According to DD-PBE0, interstitial O in amorphous In-Ga oxide (In:Ga = 1:1) (at a site where it rests at charge 0 as a peroxide ion, with O bonded to Ga at 1.95 Å, and O bonded to Ga at 1.92 Å, Ga at 1.96 Å) (remark: a learned potential made the glass; not checked against measurements, and a related check on crystals missed; one site in one model) has a trap depth E_c − E_t (0/2-) of 1.35 eV and a trap level E_t − E_v (0/2-) of 2.36 eV. According to RPBE//rev-vdW-DF2, the reaction Ir(CH2CHCH2)(CO)3* → Ir(CO)3* + CH2CHCH2* on Ir(211) (remark: this method puts whole depositions too far uphill) has a ΔE_r (each adsorbed species calculated separately) of -2.78 eV.